According to PBEsol, Al2MnCu in P4/mmm has a mean density of states in a window of roughly ±0.2 eV centred on EF of 0.410 states/eV per atom, a mean Fermi velocity ⟨vF⟩ of 4.389 10⁵ m/s, a spin polarisation of the electronic states near the Fermi level of -4.56 % and a largest single-site spin moment (m_max) of 2.205 μ_B.